First-principles data

PBE+D3(BJ) gives SiCO4 [Cmmm] (at a pressure of 2 GPa) a unit-cell parameter a of 5.988 angstrom, a unit cell dimension b of 6.237 angstrom, a cell length c of 2.415 angstrom, a density ρ of 3.833 g/cm³, an average nearest-neighbor distance ⟨d_NN⟩ of 1.625 angstrom and a shortest Si–X distance (X in the first shell) of 1.670 angstrom.

GGA-PBEsol gives TiHfGe2 [P-6m2] a B_0 of 126 GPa.

PET-MAD-S 1.6 (machine-learned potential) gives CuAu-I ordered In0.5Ga0.5As a lowest Γ-point phonon frequency excluding acoustic modes (imaginary reported as negative) of 66.44 cm-1.

MACE-MPA-0 (machine-learned potential) gives LiBiTi2O6 [P4/mmm] a volume of 11.8 Å^3/atom.

GGA-PBE predicts that InAl2N3 [P3m1] (remark: doubtful) has an average high-frequency dielectric constant of 5.676.

GGA-PBEsol gives ordered LiTa0.5Nb0.5O3 [R3] a volume of 10.5 Å^3/atom.

r²SCAN predicts that Ge2Sb2Se2Te3 [Cm] (+1% uniaxial strain along [100]) (remark: doubtful: the gap is so narrow that the bands may be crossed or inverted) has a calculated energy gap of 0.13 eV.

PBE+U gives Mg16Eu2Pt7 [Cmmm] a volume of 21.3 Å^3/atom.